DFT results

Task: estimate the detailed balance with unit sticking on rev-vdW-DF2 result for MoOBr3/Mo(111) (remark: this method missed its lab check on binding energies; some starts fell apart, so it may be short-lived).
Answer: log10 k_des (s⁻¹) at 200 °C -40.5, log10 k_des (s⁻¹) at 300 °C -30.2 and log10 k_des (s⁻¹) at 400 °C -23.0